ThCr2Si2-type LaCo2P2, (001) surface plane, top layer half a plane of La, then P | DFT-r2SCAN | surface energy: 1.2 J/m2
tetragonal Sc5Rh4Si10 (space group P4/mbm), (100) surface plane, top layer half a plane of ScSi2, then Rh, Si, Sc, Si, Si, Sc, Si, Rh, Rh, Si, Sc, Si, Si, Sc, Si, Rh, ScSi2 and Rh | DFT-r2SCAN | surface energy: 1.7 J/m2
cubic HoS (space group Fm-3m), (110) surface plane, top layer HoS, then HoS | DFT-r2SCAN | surface energy: 1.2 J/m2
cubic ZrNi4In (space group F-43m), (100) surface plane, top layer half a plane of Zr, then 2 Ni | DFT-r2SCAN | surface energy: 1.9 J/m2
monoclinic RbSb2 (space group C2/m), (20-1) surface plane, top layer Sb, then Sb and Rb | r²SCAN+rVV10 | surface energy: 0.5 J/m2
CdGeO3 ilmenite (space group R-3), (0001) surface plane, top layer Cd, then 3 O | DFT-r2SCAN | surface energy: 0.7 J/m2
monoclinic Sc2(SeO3)(SeO4)(TeO3) (space group P2_1/c), (100) surface plane, top layer half a plane of O, then half a plane of O and Te | DFT-r2SCAN | surface energy: 0.4 J/m2
ZrSe2S (space group P21/m), (100) surface, ending in Se over S | r²SCAN+rVV10 | surface energy: 0.4 J/m2
monoclinic Ba2(O2)F2 (space group C2/m), (110) surface plane, top layer BaF, then O | DFT-r2SCAN | surface energy: 0.6 J/m2
monoclinic InTa3O9 (space group P2_1/m), (10-2) surface plane, top layer 2 O, then 2 O and O | DFT-r2SCAN | surface energy: 0.8 J/m2
Heusler LiRhGa2, (100) surface plane, top layer half a plane of Ga, then LiRh | DFT-r2SCAN | surface energy: 1.2 J/m2
triclinic KTi2H2F11 (space group P-1), (110) surface plane, top layer F (out of 3 F), then H, F, 2 F (out of 3 F) and K | DFT-r2SCAN | surface energy: 0.1 J/m2
orthorhombic Cs2KCoF6 (space group Immm), (110) surface plane, top layer half a plane of Cs, then F | r²SCAN+U | surface energy: 0.4 J/m2
orthorhombic TiPdSi (space group Pnma), (210) surface plane, top layer Si, then Ti | DFT-r2SCAN | surface energy: 1.9 J/m2
tetragonal CdGa2SnAs4 (space group I-42m), (001) surface plane, top layer half a plane of Ga, then 2 As | r²SCAN+rVV10 | surface energy: 0.9 J/m2
cubic SnF3 (space group Fm-3m), (100) surface plane, top layer F, then Sn2F4 | DFT-r2SCAN | surface energy: 0.1 J/m2